Simulation summary

Ni6In2N (space group Fm-3m) by SevenNet-0 (machine-learned potential) -> bulk modulus 188 GPa